Calculated properties

At the r2SCAN+rVV10 level, cubic PbSe(111) with a β-BaB₂O₄(112̄0) overlayer shows an interfacial work of separation of 0.788 J/m2, a shortest interatomic distance across the interface of 2.45 Å and a potential step due to the interface dipole of -0.882 eV.
At the r2SCAN+rVV10 level, orthorhombic Cu₂GeTe₃(010) with a fcc Pt(111) overlayer, coincidence cell 3 shows an interfacial work of separation of 1.94 J/m2, a shortest interatomic distance across the interface of 2.55 Å and a contact potential Vc of 1.15 eV.
At the r2SCAN+rVV10 with HSE06 band edges level, R-3m Ba3As2O8(0001) on Pm-3m BaZrO3(100) shows a valence-band edge of the film above that of the substrate of -1.18 eV and a conduction-band edge of the film above that of the substrate of 0.414 eV.
According to r2SCAN+rVV10, tetragonal Ba₄Sb₂O(001) with a fcc Ag(100) overlayer has a shortest interatomic distance across the interface of 2.90 Å and a potential step due to the interface dipole of 1.82 eV.